First-principles data

manganese osmium silicide (MnOsSi2) [#4], at 12 GPa by GGA-PBEsol → maximum first-shell bond length around osmium 2.820 Å, ΔV/V -4.368 %